According to r2SCAN, the (010) surface of CaAu2Zn5 (Immm) (11.1 Å film) has a surface energy of 0.99 J/m².

At the HSE06 level, the (100) surface of TaNb6 (I4/mmm) (8.2 Å film) (remark: doubtful: it includes the strain energy of another functional's geometry) shows a surface energy of 2.39 J/m².

At the r2SCAN-L level, the (11-20) surface of CsBrF6 (R-3m) (5.8 Å film) (remark: doubtful: it includes the strain energy of another functional's geometry) shows a surface energy of 0.11 J/m².

According to optB88-vdW, the (0 0 1) surface of α-cristobalite SiO₂ (film thickness 7.0 Å) (remark: doubtful: it includes the strain energy of another functional's geometry) has a surface energy of 1.96 J/m². When SiO2 (phase not stated) is measured, the mean surface energy is 0.287 J/m².

According to r2SCAN+rVV10, the (11-20) surface of Co₂AgAl (P3m1) (film thickness 8.1 Å) (remark: doubtful: it includes the strain energy of another functional's geometry) has a surface energy of 1.59 J/m².

At the r2SCAN level, the (010) surface of TaSi2C3 (Cmc21) (8.5 Å film) shows a surface energy of 2.29 J/m².

According to optB88-vdW, the (1 0 0) surface of WPt₃ (Pmmn) (film thickness 6.8 Å) (remark: doubtful: it includes the strain energy of another functional's geometry) has a surface energy of 2.13 J/m².

At the WC level, the (0 0 1) surface of PbTe₂ (Pa-3) (film thickness 3.8 Å) (remark: doubtful: it includes the strain energy of another functional's geometry) shows a surface energy of 0.34 J/m².

At the PBEsol level, the (1 0 0) surface of BaNiSnGe₂ (I4mm) (film thickness 6.9 Å) shows a surface energy of 0.79 J/m².

At the r2SCAN level, the (0 1 0) surface of TaNi₄Ga (C2/m) (film thickness 3.9 Å) shows a surface energy of 2.69 J/m².

According to LDA, the (11-20) surface of InAu₂Sb (P-6m2) (film thickness 8.6 Å) (remark: doubtful: it includes the strain energy of another functional's geometry) has a surface energy of 0.85 J/m².

At the r2SCAN+SOC level, the (1 0 0) surface of AgIn₈ (I4/mmm) (film thickness 9.8 Å) shows a surface energy of 0.36 J/m².